DFT results

- LiNbO3-type LiTaO₃, (112̄0) face: r2SCAN meta-GGA (remark: perhaps lowered by a distortion) specific surface energy 1.43 J m⁻²
- Ti3AlC (Pm-3m), (100) surface: r2SCAN meta-GGA specific surface energy 2.07 J m⁻²